Compound, Symmetry, Theory, Result
magnesium strontium zinc oxide (MgSrZn2O4), I-42m, DFT-PBEsol, effective mass of electrons 0.25 mₑ
Al3CoCu3Ni2Zn3, Cmm2, DFT-r2SCAN, E_form -0.28 eV atom⁻¹